Calculated properties

luzonite Ga0.75Al0.25As, Be substitutional on Ga (Be_Ga), ordered structure, atoms exchanged with the bulk elements
functional: r2SCAN with HSE06 band edges
remark: not checked against measurements
defect formation energy with EF halfway between the VBM and CBM: 0.33 eV
equilibrium charge state for a mid-gap Fermi level: -1 e

rhombohedral BaTiO3 (R3m), Pd on Ti's site, with the pure elements as reservoirs
functional: r2SCAN with HSE06 band edges
remark: not checked against measurements
defect formation energy with EF halfway between the VBM and CBM: 9.10 eV
equilibrium charge state for a mid-gap Fermi level: 0.00 e

ordered In0.5Al0.5P (P-4m2, #115), Be substitutional on Al (Be_Al), chemical potentials referenced to the elemental phases
functional: rev-vdW-DF2 with HSE06 band edges
remark: not checked against measurements
defect formation energy with EF halfway between the VBM and CBM: 0.73 eV
equilibrium charge state for a mid-gap Fermi level: -1 e

Al7BN8 (Cm), erbium atom occupying a boron lattice site, ordered structure, atoms exchanged with the bulk elements
functional: rev-vdW-DF2 with HSE06 band edges
remark: not converged with the cell's size; the guest's 4f shell is frozen; not checked against measurements
defect formation energy with EF halfway between the VBM and CBM: -1.73 eV
equilibrium charge state for a mid-gap Fermi level: 0.00 e

ordered AlSb0.5As0.5 (P-4m2, #115), Li substitutional on Al (Li_Al), ordered structure, atoms exchanged with the bulk elements
functional: HSE06
remark: not checked against measurements
defect formation energy with EF halfway between the VBM and CBM: 1.14 eV
equilibrium charge state for a mid-gap Fermi level: -1 e
defect formation energy of the 0 charge state for EF at the valence band edge: 1.41 eV
defect formation energy of the -1 charge state for EF at the valence band edge: 1.81 eV
defect formation energy of the -2 charge state for EF at the valence band edge: 2.52 eV

cubic La2O3 (Ia-3, #206), Ar in an interstitial position (Ar_i), chemical potentials referenced to the elemental phases
functional: r2SCAN with HSE06 band edges
remark: a lower state may be missing; not checked against measurements
defect formation energy with EF halfway between the VBM and CBM: 2.82 eV
equilibrium charge state for a mid-gap Fermi level: 0.00 e

ordered Ga0.5Al0.5Sb (P-4m2, #115), Re substitutional on Ga (Re_Ga), ordered structure, atoms exchanged with the bulk elements
functional: r2SCAN+rVV10 with HSE06 band edges
remark: not checked against measurements
defect formation energy with EF halfway between the VBM and CBM: 3.71 eV
equilibrium charge state for a mid-gap Fermi level: 0.00 e

cubic CeO2, Gd substitutional on Ce (Gd_Ce), chemical potentials referenced to the elemental phases
functional: rev-vdW-DF2 with HSE06 band edges
remark: the guest's 4f shell is frozen; not checked against measurements
defect formation energy with EF halfway between the VBM and CBM: 1.32 eV
equilibrium charge state for a mid-gap Fermi level: -1 e

ordered In0.25Al0.75As (P-43m, #215), F substitutional on As (F_As), ordered structure, atoms exchanged with the bulk elements
functional: HSE06
remark: not checked against measurements
defect formation energy with EF halfway between the VBM and CBM: -1.43 eV
equilibrium charge state for a mid-gap Fermi level: 0.00 e
defect formation energy of the +2 charge state for EF at the valence band edge: -2.72 eV
defect formation energy of the 0 charge state for EF at the valence band edge: -1.43 eV
defect formation energy of the -2 charge state for EF at the valence band edge: 2.51 eV

ordered Ga0.25Al0.75P (P-43m, #215), Sb substitutional on P (Sb_P), ordered structure, atoms exchanged with the bulk elements
functional: r2SCAN with HSE06 band edges
remark: not checked against measurements
defect formation energy with EF halfway between the VBM and CBM: 1.40 eV
equilibrium charge state for a mid-gap Fermi level: 0.00 e

orthorhombic Sb2S3, F in an interstitial position (F_i), chemical potentials referenced to the elemental phases
functional: rev-vdW-DF2 with HSE06 band edges
remark: a lower state may be missing; not checked against measurements
defect formation energy with EF halfway between the VBM and CBM: -2.63 eV
equilibrium charge state for a mid-gap Fermi level: -1 e

HfZrO4 (P-1), Ca on Zr's site, an ordered alloy, with the pure elements as reservoirs
functional: r2SCAN with HSE06 band edges
remark: not checked against measurements
defect formation energy with EF halfway between the VBM and CBM: 3.61 eV
equilibrium charge state for a mid-gap Fermi level: -2 e

galena (PbS) (Fm-3m), F on S's site, with the pure elements as reservoirs
functional: rev-vdW-DF2 with HSE06 band edges
remark: not checked against measurements
defect formation energy with EF halfway between the VBM and CBM: -1.93 eV
equilibrium charge state for a mid-gap Fermi level: 1 e

ordered GeSe0.25S0.75 (P-1, #2), Cu in an interstitial position (Cu_i), ordered structure, atoms exchanged with the bulk elements
functional: r2SCAN+rVV10 with HSE06 band edges
remark: a lower state may be missing; not checked against measurements
defect formation energy with EF halfway between the VBM and CBM: 0.79 eV
equilibrium charge state for a mid-gap Fermi level: 1 e

ordered inverse spinel Zn2SnO4 (P4122, #91), Ba substitutional on Sn (Ba_Sn), chemical potentials referenced to the elemental phases
functional: HSE06
remark: not checked against measurements
defect formation energy with EF halfway between the VBM and CBM: 4.05 eV
equilibrium charge state for a mid-gap Fermi level: -1 e
defect formation energy of the +3 charge state for EF at the valence band edge: 1.74 eV
defect formation energy of the +1 charge state for EF at the valence band edge: 3.08 eV
defect formation energy of the -1 charge state for EF at the valence band edge: 5.70 eV
defect formation energy of the -2 charge state for EF at the valence band edge: 7.40 eV

gamma-InSe (R3m, #160), Pd in an interstitial position (Pd_i), chemical potentials referenced to the elemental phases
functional: rev-vdW-DF2 with HSE06 band edges
remark: a lower state may be missing; not checked against measurements
defect formation energy with EF halfway between the VBM and CBM: 0.26 eV
equilibrium charge state for a mid-gap Fermi level: 0.00 e